{"compound": "Ba2ZnGe2O7", "space_group": "P-421m", "method": "r²SCAN", "net spin moment [μ_B/atom]": 0.00}
{"compound": "Al2CaCu3", "space_group": "No. 191", "method": "r²SCAN", "net spin moment [μ_B/atom]": 0.00}
{"compound": "wurtzite AlAs", "method": "HSE06+D3", "net spin moment [μ_B/atom]": 0.00}
{"compound": "C2Lu3Sb", "space_group": "No. 194", "method": "r²SCAN", "remark": "the magnetic order is undecided", "net spin moment [μ_B/atom]": 0.06}
{"compound": "Dy2HfO5", "space_group": "No. 15", "method": "r²SCAN", "remark": "4f moments left out", "net spin moment [μ_B/atom]": 0.00}
{"compound": "1T-HfSe2", "space_group": "No. 164", "method": "r2SCAN+rVV10", "net spin moment [μ_B/atom]": 0.00}
{"compound": "Cu2NaO2", "space_group": "No. 62", "method": "r²SCAN", "net spin moment [μ_B/atom]": 0.00}
{"compound": "NaSbBr4", "space_group": "P2/c", "method": "r2SCAN+rVV10", "net spin moment [μ_B/atom]": 0.00}
{"compound": "Ag2PbTe3", "space_group": "No. 44", "method": "r2SCAN+rVV10", "net spin moment [μ_B/atom]": 0.00}
{"compound": "Co3InS2Sn", "space_group": "No. 166", "method": "r2SCAN+rVV10", "net spin moment [μ_B/atom]": 0.00}
{"compound": "Ca8Mn15NaSb16", "space_group": "No. 8", "method": "r2SCAN+rVV10", "net spin moment [μ_B/atom]": 0.12}
{"compound": "PdSc4Zn3", "space_group": "No. 123", "method": "r²SCAN", "net spin moment [μ_B/atom]": 0.00}
{"compound": "Al24CO48Se3Sr16", "space_group": "No. 216", "method": "r²SCAN", "remark": "the magnetic order is undecided", "net spin moment [μ_B/atom]": 0.02}
{"compound": "chalcopyrite CdSnP2", "space_group": "I-42d", "method": "r²SCAN", "net spin moment [μ_B/atom]": 0.00}
{"compound": "O4SiV2", "space_group": "No. 227", "method": "r²SCAN", "net spin moment [μ_B/atom]": 0.00}
{"compound": "Zr2Ni12P7", "space_group": "P-6", "method": "r²SCAN", "net spin moment [μ_B/atom]": 0.00}
{"compound": "SeSi2", "space_group": "No. 59", "method": "optB86b-vdW", "net spin moment [μ_B/atom]": 0.00}
{"compound": "Cl16K8Pb3Zn", "space_group": "No. 12", "method": "r2SCAN+rVV10", "net spin moment [μ_B/atom]": 0.00}
{"compound": "Zr2Be17", "space_group": "R-3m", "method": "r²SCAN", "net spin moment [μ_B/atom]": 0.00}
{"compound": "Cu8Li3", "space_group": "No. 2", "method": "r²SCAN", "net spin moment [μ_B/atom]": 0.00}
{"compound": "Ba5ClO12P3", "space_group": "No. 176", "method": "HSE06", "net spin moment [μ_B/atom]": 0.00}
{"compound": "AlGa23N24O24Zn24", "space_group": "No. 8", "method": "r²SCAN", "net spin moment [μ_B/atom]": 0.00}
{"compound": "Ba2F6Zn", "space_group": "No. 139", "method": "r²SCAN", "net spin moment [μ_B/atom]": 0.00}
{"compound": "Tl2CdTe2", "space_group": "Ibam", "method": "r2SCAN+rVV10", "net spin moment [μ_B/atom]": 0.00}